Calculated properties

Ru(0001)/a-SiO2/Ru(0001) MIM structure with 1.1 added oxygen atoms per nm², Ru atom (bonded to 1 Si at 2.50 Å and 11 Ru at 2.61 to 2.76 Å; bonded to the added Si; 2.1 Å into the electrode from the electrode's outer plane) at Si on Ru's site (in the electrode's outer plane) in a stack
functional: r²SCAN ΔSCF
remark: atoms' shifts narrowly missed their lab check; one small model of the interface
EB(Ru 3d, with defect) − EB(Ru 3d, same atom without defect): -0.22 eV